| formula | space group | system | method | EA [eV] |
|---|---|---|---|---|
| ZnCd₄STe₄ | Imm2 | (100) facet, 4.4 Å film | DFT-PBEsol | 3.69 |